First-principles data

We ran r2SCAN on fcc Rh Σ9 (114)[1-10] symmetrical tilt grain boundary with P impurity (segregation site: most open Rh, boundary area per solute atom = 1.23 nm²) (remark: this method missed its lab check) and found that its segregation energy from a substitutional site in bulk Rh (negative if bound) is -0.40 eV.